First-principles data

crystal & case & functional & remark & result \\
\hline
monoclinic P21/c Hf$_{0.5}$Zr$_{0.5}$O$_{2}$ with 6.25% cation-site Gd doping and 1.56% of O sites vacant for charge compensation & film constrained in plane to the (111) net of the polar phase, biaxially strained by +2%, own lowest-energy orientation, alloy modeled by one Hf$_{15}$Zr$_{15}$Gd$_{2}$O$_{63}$ SQS & r2SCAN+rVV10 & - & average Z*$_{Born}$(Gd) 3.96 e; average Z*$_{Born}$(Hf) 5.16 e; average Z*$_{Born}$(Zr) 5.25 e; average Z*$_{Born}$(O) -2.60 e \\
Gd/F co-substituted tetragonal ZrO$_{2}$ of space group P42/nmc, with Gd on 3.12% of cation sites and F on 1.56% of anion sites & 0 GPa, Zr$_{31}$GdO$_{63}$F quasirandom supercell, single configuration & r2SCAN+rVV10 & - & average Z*$_{Born}$(Gd) 4.08 e; average Z*$_{Born}$(Zr) 5.43 e; average Z*$_{Born}$(O) -2.71 e; average Z*$_{Born}$(F) -1.64 e \\
monoclinic (P21/c) HfO2 with Gd on 3.12% of the cation sites and Nb on 3.12% of the cation sites & stress-free, one quasi-random Hf30GdNbO64 cell & r2SCAN+rVV10 & - & average Z*$_{Born}$(Gd) 3.99 e; average Z*$_{Born}$(Hf) 5.16 e; average Z*$_{Born}$(Nb) 6.13 e; average Z*$_{Born}$(O) -2.57 e \\
monoclinic (P21/c) HfO2 with Gd on 6.25% of the cation sites, Ti on 3.12% of the cation sites and compensating vacancies on 1.56% of the O sites & stress-free, one quasi-random Hf29Gd2TiO63 cell & r2SCAN+rVV10 & - & average Z*$_{Born}$(Gd) 3.99 e; average Z*$_{Born}$(Hf) 5.12 e; average Z*$_{Born}$(Ti) 4.63 e; average Z*$_{Born}$(O) -2.56 e \\
Pca2₁ HfO$_{2}$ with 6.25% Gd on cation sites, compensated by vacancies on 1.56% of O sites & (001) film, biaxial strain ε = -2%, one quasi-random cation arrangement in a Hf$_{30}$Gd$_{2}$O$_{63}$ cell & r2SCAN+rVV10 & - & average Z*$_{Born}$(Gd) 4.06 e; average Z*$_{Born}$(Hf) 5.18 e; average Z*$_{Born}$(O) -2.60 e \\
tetragonal HfO$_{2}$:Gd,Ta (P42/nmc, 12.5% Gd and 12.5% Ta relative to all cations) & 0 GPa, Hf$_{24}$Gd$_{4}$Ta$_{4}$O$_{64}$ quasirandom supercell, single configuration & r2SCAN+rVV10 & the tetragonal cell is distorted, and is tetragonal only on average & average Z*$_{Born}$(Gd) 4.08 e; average Z*$_{Born}$(Hf) 5.30 e; average Z*$_{Born}$(Ta) 6.04 e; average Z*$_{Born}$(O) -2.62 e \\
Gd-doped, O-deficient tetragonal ZrO$_{2}$ (P42/nmc) with Gd on 6.25% of cation sites and compensating vacancies on 1.56% of O sites & film constrained in plane to the (111) net of the polar phase, biaxially strained by +1%, own lowest-energy orientation, alloy modeled by one Zr$_{30}$Gd$_{2}$O$_{63}$ SQS & r2SCAN+rVV10 & - & average Z*$_{Born}$(Gd) 4.06 e; average Z*$_{Born}$(Zr) 5.39 e; average Z*$_{Born}$(O) -2.70 e \\
ZrO$_{2}$ (polar orthorhombic, Pca2_1) co-doped with Gd on 6.25% and Ge on 3.12% of cation sites, with charge-compensating vacancies on 1.56% of the O sublattice & 0 GPa, Zr$_{29}$Gd$_{2}$GeO$_{63}$ quasirandom supercell, single configuration & r2SCAN+rVV10 & - & average Z*$_{Born}$(Gd) 4.08 e; average Z*$_{Born}$(Zr) 5.35 e; average Z*$_{Born}$(Ge) 3.97 e; average Z*$_{Born}$(O) -2.65 e \\
Pca2₁ Hf$_{0.5}$Zr$_{0.5}$O$_{2}$ with 12.5% Gd on cation sites, compensated by vacancies on 3.12% of O sites & (001) film, biaxial strain ε = 0%, one quasi-random cation arrangement in a Hf$_{14}$Zr$_{14}$Gd$_{4}$O$_{62}$ cell & r2SCAN+rVV10 & - & average Z*$_{Born}$(Gd) 4.01 e; average Z*$_{Born}$(Hf) 5.17 e; average Z*$_{Born}$(Zr) 5.28 e; average Z*$_{Born}$(O) -2.62 e \\
HfO$_{2}$:Gd,Ti (P21/c monoclinic), Gd on 12.5% and Ti on 6.25% of cation sites, compensating vacancies on 3.12% of O sites & 0 GPa, Hf$_{26}$Gd$_{4}$Ti$_{2}$O$_{62}$ quasirandom supercell, single configuration & r2SCAN+rVV10 & - & average Z*$_{Born}$(Gd) 4.03 e; average Z*$_{Born}$(Hf) 5.10 e; average Z*$_{Born}$(Ti) 4.80 e; average Z*$_{Born}$(O) -2.55 e \\
polar orthorhombic (Pca21) Hf0.5Zr0.5O2 with Gd on 12.5% of the cation sites and Ta on 12.5% of the cation sites & stress-free, one quasi-random Hf12Zr12Gd4Ta4O64 cell & r2SCAN+rVV10 & - & average Z*$_{Born}$(Gd) 4.05 e; average Z*$_{Born}$(Hf) 5.27 e; average Z*$_{Born}$(Zr) 5.36 e; average Z*$_{Born}$(Ta) 6.26 e; average Z*$_{Born}$(O) -2.64 e \\
monoclinic P21/c ZrO$_{2}$ with 12.5% cation-site Gd doping and 3.12% of O sites vacant for charge compensation & film constrained in plane to the (001) net of the polar phase, biaxially strained by -2%, own lowest-energy orientation, alloy modeled by one Zr$_{28}$Gd$_{4}$O$_{62}$ SQS & r2SCAN+rVV10 & - & average Z*$_{Born}$(Gd) 4.02 e; average Z*$_{Born}$(Zr) 5.25 e; average Z*$_{Born}$(O) -2.63 e \\
Pca2₁ ZrO$_{2}$ with 18.8% Gd on cation sites, compensated by vacancies on 4.69% of O sites & 0 GPa, Zr$_{26}$Gd$_{6}$O$_{61}$ quasirandom supercell, single configuration & r2SCAN+rVV10 & the polar phase is strongly distorted; a more distorted form of the stress-free polar phase is lower & average Z*$_{Born}$(Gd) 4.00 e; average Z*$_{Born}$(Zr) 5.30 e; average Z*$_{Born}$(O) -2.65 e \\
monoclinic P21/c HfO$_{2}$ with 12.5% cation-site Gd doping and 3.12% of O sites vacant for charge compensation & film constrained in plane to the (001) net of the polar phase, biaxially strained by 0%, own lowest-energy orientation, alloy modeled by one Hf$_{28}$Gd$_{4}$O$_{62}$ SQS & r2SCAN+rVV10 & - & average Z*$_{Born}$(Gd) 3.97 e; average Z*$_{Born}$(Hf) 5.08 e; average Z*$_{Born}$(O) -2.55 e \\
monoclinic (P21/c) ZrO2 with Gd on 6.25% of the cation sites and compensating vacancies on 1.56% of the O sites & stress-free, one quasi-random Zr30Gd2O63 cell & r2SCAN+rVV10 & - & average Z*$_{Born}$(Gd) 3.97 e; average Z*$_{Born}$(Zr) 5.27 e; average Z*$_{Born}$(O) -2.64 e \\
HfO$_{2}$ (polar orthorhombic, Pca2_1) co-doped with Gd on 6.25% and Si on 3.12% of cation sites, with charge-compensating vacancies on 1.56% of the O sublattice & 0 GPa, Hf$_{29}$Gd$_{2}$SiO$_{63}$ quasirandom supercell, single configuration & r2SCAN+rVV10 & - & average Z*$_{Born}$(Gd) 4.04 e; average Z*$_{Born}$(Hf) 5.17 e; average Z*$_{Born}$(Si) 3.86 e; average Z*$_{Born}$(O) -2.57 e \\